tetragonal YInN2 (P4/mmm, tetragonal)
functional: PBE
Voigt–Reuss–Hill shear modulus: 98.67 GPa
aggregate Young's modulus Y (VRH): 243.1 GPa
single-crystal elastic constant C11: 294.7 GPa
single-crystal elastic constant C12: 63.91 GPa
single-crystal elastic constant C13: 94.05 GPa
single-crystal elastic constant C33: 265.4 GPa

monoclinic WMo5Cr2N8 (Cm, monoclinic)
functional: MACE-MPA-0 (machine-learned potential)
remark: doubtful
Voigt–Reuss–Hill shear modulus: 197.0 GPa
aggregate Young's modulus Y (VRH): 509.5 GPa
νH: 0.293
polycrystalline P-wave velocity: 8.404 km/s
polycrystalline transverse sound velocity: 4.545 km/s
Debye temperature ΘD from the average sound velocity: 711.2 K

orthorhombic Pb2Sn2S3Te (Pmmm, orthorhombic)
functional: PET-OMat-S (machine-learned potential)
Voigt–Reuss–Hill shear modulus: 21.09 GPa
aggregate Young's modulus Y (VRH): 54.92 GPa

rhombohedral NiBi2SiO6 (R3, rhombohedral)
functional: MACE-MPA-0 (machine-learned potential)
Voigt–Reuss–Hill shear modulus: 62.36 GPa
aggregate Young's modulus Y (VRH): 159.7 GPa
single-crystal elastic constant C11: 244.8 GPa
single-crystal elastic constant C12: 123.7 GPa
single-crystal elastic constant C13: 56.15 GPa
single-crystal elastic constant C33: 171.6 GPa

rhombohedral LiBiO3 (R3c, rhombohedral)
functional: LDA
Voigt–Reuss–Hill shear modulus: 64.35 GPa
aggregate Young's modulus Y (VRH): 157.8 GPa
single-crystal elastic constant C11: 179.5 GPa
single-crystal elastic constant C12: 51.19 GPa
single-crystal elastic constant C13: 61.74 GPa

NbAs (I41md)
functional: PET-OMat-S (machine-learned potential)
Voigt–Reuss–Hill shear modulus: 86.40 GPa
aggregate Young's modulus Y (VRH): 219.9 GPa
single-crystal elastic constant C11: 258.3 GPa
single-crystal elastic constant C12: 153.2 GPa
single-crystal elastic constant C13: 108.1 GPa
single-crystal elastic constant C33: 213.1 GPa

IrPd2NiGe4 (Pm)
functional: MACE-MPA-0 (machine-learned potential)
Voigt–Reuss–Hill shear modulus: 48.17 GPa
aggregate Young's modulus Y (VRH): 128.7 GPa

molybdomenite (PbSeO3)
functional: r2SCAN+rVV10
Voigt–Reuss–Hill shear modulus: 22.20 GPa
aggregate Young's modulus Y (VRH): 58.77 GPa
νH: 0.324
polycrystalline P-wave velocity: 3.453 km/s
polycrystalline transverse sound velocity: 1.763 km/s

orthorhombic NbPtNi (Imm2, orthorhombic)
functional: MACE-MPA-0 (machine-learned potential)
Voigt–Reuss–Hill shear modulus: 81.49 GPa
aggregate Young's modulus Y (VRH): 217.4 GPa
νH: 0.334
polycrystalline P-wave velocity: 5.017 km/s
polycrystalline transverse sound velocity: 2.504 km/s
Debye temperature ΘD from the average sound velocity: 340.9 K

Ga3B2P5 (R3m)
functional: PET-OMAD-S (machine-learned potential)
Voigt–Reuss–Hill shear modulus: 59.92 GPa
aggregate Young's modulus Y (VRH): 150.2 GPa
νH: 0.254
empirical Vickers hardness estimate: 9.048 GPa
polycrystalline P-wave velocity: 6.831 km/s
polycrystalline transverse sound velocity: 3.925 km/s

orthorhombic Zn7S3Se2Te2 (Imm2, orthorhombic)
functional: SevenNet-l3i5 (machine-learned potential)
Voigt–Reuss–Hill shear modulus: 21.35 GPa
aggregate Young's modulus Y (VRH): 56.96 GPa

monoclinic CoPt3GeSi3 (Pm, monoclinic)
functional: PET-OMat-S (machine-learned potential)
Voigt–Reuss–Hill shear modulus: 67.90 GPa
aggregate Young's modulus Y (VRH): 179.9 GPa
νH: 0.325
polycrystalline P-wave velocity: 4.820 km/s
polycrystalline transverse sound velocity: 2.454 km/s
Debye temperature ΘD from the average sound velocity: 333.9 K

BaCaZr2O6 (Fm-3m)
functional: rigid-ion Morse (force field)
Voigt–Reuss–Hill shear modulus: 102.1 GPa
aggregate Young's modulus Y (VRH): 258.2 GPa
single-crystal elastic constant C11: 400.2 GPa
single-crystal elastic constant C12: 73.92 GPa
single-crystal elastic constant C44: 73.91 GPa
νH: 0.264

rhombohedral ZrNbO4 (R-3m, rhombohedral)
functional: MACE-MPA-0 (machine-learned potential)
Voigt–Reuss–Hill shear modulus: 83.30 GPa
aggregate Young's modulus Y (VRH): 225.8 GPa
single-crystal elastic constant C11: 367.4 GPa
single-crystal elastic constant C12: 175.0 GPa
single-crystal elastic constant C13: 232.4 GPa
single-crystal elastic constant C33: 322.5 GPa

trigonal Pt2ZnSe3 (P-3m1, trigonal)
functional: PET-OMat-S (machine-learned potential)
Voigt–Reuss–Hill shear modulus: 20.85 GPa
aggregate Young's modulus Y (VRH): 56.55 GPa
single-crystal elastic constant C11: 120.6 GPa
single-crystal elastic constant C12: 51.55 GPa
single-crystal elastic constant C13: 46.34 GPa
single-crystal elastic constant C33: 76.32 GPa

FeCoNi2 (P-3m1)
functional: EAM (force field)
Voigt–Reuss–Hill shear modulus: 64.09 GPa
aggregate Young's modulus Y (VRH): 170.0 GPa
single-crystal elastic constant C11: 255.2 GPa
single-crystal elastic constant C12: 144.9 GPa
single-crystal elastic constant C13: 86.99 GPa
single-crystal elastic constant C33: 318.2 GPa

cubic Ba2ZnTeO6 (Fm-3m, cubic)
functional: PBEsol
Voigt–Reuss–Hill shear modulus: 60.20 GPa
aggregate Young's modulus Y (VRH): 156.5 GPa
single-crystal elastic constant C11: 175.4 GPa
single-crystal elastic constant C12: 108.0 GPa
single-crystal elastic constant C44: 88.68 GPa
νH: 0.300

orthorhombic ZrHf3O8 (Cmmm, orthorhombic)
functional: LDA
Voigt–Reuss–Hill shear modulus: 104.1 GPa
aggregate Young's modulus Y (VRH): 271.7 GPa
νH: 0.306
polycrystalline P-wave velocity: 6.603 km/s
polycrystalline transverse sound velocity: 3.493 km/s

cubic SnSiO4 (F-43m, cubic), cell parameters taken from TiSiO4
functional: PBE
Voigt–Reuss–Hill shear modulus: 11.45 GPa
aggregate Young's modulus Y (VRH): 33.41 GPa
single-crystal elastic constant C11: 140.9 GPa
single-crystal elastic constant C12: 134.7 GPa
single-crystal elastic constant C44: 25.16 GPa

CdHgSeTe (P3m1)
functional: PBE
remark: doubtful
Voigt–Reuss–Hill shear modulus: 12.16 GPa
aggregate Young's modulus Y (VRH): 32.99 GPa
single-crystal elastic constant C11: 55.45 GPa
single-crystal elastic constant C12: 34.54 GPa
single-crystal elastic constant C13: 25.17 GPa
single-crystal elastic constant C33: 65.00 GPa

tetragonal PbCd2F6 (I4/mmm, tetragonal)
functional: PET-MAD-S 1.6 (machine-learned potential)
Voigt–Reuss–Hill shear modulus: 28.47 GPa
aggregate Young's modulus Y (VRH): 77.71 GPa
single-crystal elastic constant C11: 125.1 GPa
single-crystal elastic constant C12: 88.82 GPa
single-crystal elastic constant C13: 66.49 GPa
single-crystal elastic constant C33: 169.3 GPa

AlB2P2Sb (P3m1)
functional: MACE-MPA-0 (machine-learned potential)
Voigt–Reuss–Hill shear modulus: 36.12 GPa
aggregate Young's modulus Y (VRH): 95.48 GPa
single-crystal elastic constant C11: 133.7 GPa
single-crystal elastic constant C12: 60.69 GPa
single-crystal elastic constant C13: 60.84 GPa
single-crystal elastic constant C33: 177.3 GPa

Sn2SbBr (P-6m2)
functional: PET-OMAD-S (machine-learned potential)
Voigt–Reuss–Hill shear modulus: 10.02 GPa
aggregate Young's modulus Y (VRH): 27.54 GPa
single-crystal elastic constant C11: 43.07 GPa
single-crystal elastic constant C12: 29.70 GPa
single-crystal elastic constant C13: 33.24 GPa
single-crystal elastic constant C33: 56.36 GPa

hexagonal HfZrN2 (P-6m2, hexagonal)
functional: SevenNet-l3i5 (machine-learned potential)
Voigt–Reuss–Hill shear modulus: 134.1 GPa
aggregate Young's modulus Y (VRH): 344.9 GPa
single-crystal elastic constant C11: 449.1 GPa
single-crystal elastic constant C12: 177.2 GPa
single-crystal elastic constant C13: 162.8 GPa
single-crystal elastic constant C33: 513.4 GPa